{"compound": "IrPt₂Ag", "space_group": "Pmmm", "method": "r2SCAN meta-GGA", "calculated energy gap [eV]": 0.00}
{"compound": "ordered K₁.₅Na₀.₅N₂Br", "space_group": "Cm", "method": "DFT (PBEsol)", "lowest ω_opt(Γ) (< 0 if imaginary) [cm⁻¹]": 46.40}
{"compound": "ordered In₀.₅Ga₀.₅Se₀.₇₅Te₀.₂₅", "space_group": "Cm", "system": "+2% (100) biaxial strain", "method": "r2SCAN+D3(BJ)", "V/N [Å^3/atom]": 29.2}
{"compound": "Ga₂B₄N₃P₃", "space_group": "C222", "method": "PET-OMAD-S (machine-learned potential)", "polycrystalline shear modulus in the Voigt-Reuss-Hill approximation [GPa]": 99.83, "Young's modulus E in the Hill approximation [GPa]": 253.5, "Poisson's ratio ν_H in the Hill approximation": 0.269, "Vickers hardness (empirical model) [GPa]": 15.07, "longitudinal sound velocity v_l (polycrystalline) [km s⁻¹]": 8.642, "transverse elastic wave velocity in the polycrystal [km s⁻¹]": 4.855}
{"compound": "SrLa2S2F4", "space_group": "I4/mmm", "system": "-1% biaxial strain in the (001) plane", "method": "PET-MAD-S 1.6 (machine-learned potential)", "remark": "without LO-TO splitting", "ω_max(Γ) [cm⁻¹]": 377}
{"compound": "KNa₂Hg₃SbP", "space_group": "R3m", "system": "using the KNa₂Au₃SbP cell parameters", "method": "r2SCAN meta-GGA", "remark": "without LO-TO splitting", "ω_max(Γ) [cm⁻¹]": 253}
{"compound": "Nb2W5", "space_group": "R-3m", "method": "HSE06 hybrid DFT", "remark": "doubtful: it includes the strain energy of another functional's geometry", "formation energy from the elements [eV per atom]": -0.07}
{"compound": "ordered CaS₀.₅Se₀.₅", "space_group": "P4/mmm", "method": "MS2", "calculated direct gap E_g,dir [eV]": 2.637}
{"compound": "indium arsenate", "space_group": "Cmcm", "method": "r2SCAN meta-GGA", "hole effective mass m_h* harmonically averaged over directions [mₑ]": 1.696, "polycrystalline shear modulus in the Voigt-Reuss-Hill approximation [GPa]": 44.08, "Young's modulus E in the Hill approximation [GPa]": 112.3, "Poisson's ratio ν_H in the Hill approximation": 0.274, "longitudinal sound velocity v_l (polycrystalline) [km s⁻¹]": 5.150}
{"compound": "ordered GeZr₀.₅Ti₀.₅O₄", "space_group": "Imm2", "method": "HISS", "calculated direct gap E_g,dir [eV]": 4.323}
{"compound": "CaY₂F₈", "space_group": "C2/m", "method": "DFT-LDA", "remark": "doubtful: it relaxed to a cell whose proportions differ from the given one's by over 8%", "V/N [Å^3/atom]": 14.4}
{"compound": "VAlO₃", "space_group": "R3̄", "method": "r2SCAN meta-GGA", "formation energy from the elements [eV per atom]": -2.94}
{"compound": "Ta₂Nb₂Pt", "space_group": "Cm", "method": "DFT (PBEsol)", "longitudinal sound velocity v_l (polycrystalline) [km s⁻¹]": 4.738, "transverse elastic wave velocity in the polycrystal [km s⁻¹]": 2.341, "Debye temperature (elastic) [K]": 304.2}
{"compound": "HgSiSbH", "space_group": "P3m1", "method": "HSE06 hybrid DFT", "calculated energy gap [eV]": 1.89}
{"compound": "LaLuNb₂O₈", "space_group": "Cm", "system": "+2% (001) biaxial strain", "method": "PET-MAD-S 1.6 (machine-learned potential)", "ΔE vs. the undeformed cell [meV per atom]": 7.766, "average in-plane stress (σ_xx + σ_yy)/2 (tensile > 0) [GPa]": 4.534}
{"compound": "Pd2NiGa", "space_group": "P4/mmm", "method": "OFR2", "formation energy from the elements [eV per atom]": -0.37}
{"compound": "HgPd₂Cu₃", "space_group": "P3̄m1", "method": "TM", "V/N [Å^3/atom]": 13.8}
{"compound": "V₂MoCr", "space_group": "Fm3̄m", "method": "MVS", "mean density of states in a window of roughly ±0.2 eV centred on E_F [states/eV per atom]": 0.899, "average v_F [10⁵ m/s]": 4.828}
{"compound": "ZrAgSn", "space_group": "I4mm", "system": "using the ZrAgAl cell parameters", "method": "OFR2", "calculated energy gap [eV]": 0.00}
{"compound": "ordered In₀.₈Ga₀.₂Sb", "space_group": "R3m", "method": "TM", "remark": "doubtful: the cell isn't fully relaxed", "mean density of states in a window of roughly ±0.2 eV centred on E_F [states/eV per atom]": 0.037}
{"compound": "ordered Cs₀.₅Na₀.₅InSi", "space_group": "P4mm", "method": "r2SCAN meta-GGA", "density [g cm⁻³]": 3.951, "average nearest-neighbor distance [Å]": 3.016, "lattice parameter a [Å]": 4.511, "c lattice constant [Å]": 9.122, "mean distance between the cesium site and the 13 closest atoms [Å]": 4.081}
{"compound": "Cs3RbN6I2", "space_group": "P4", "method": "DFT (PBEsol)", "formation energy from the elements [eV per atom]": -0.71}
{"compound": "InHI", "space_group": "Immm", "method": "DFT (PBEsol)", "remark": "without LO-TO splitting", "ω_max(Γ) [cm⁻¹]": 4049}
{"compound": "B19 MoIr", "space_group": "Pmma", "method": "r2SCAN meta-GGA", "mean density of states in a window of roughly ±0.2 eV centred on E_F [states/eV per atom]": 0.652, "average v_F [10⁵ m/s]": 5.676}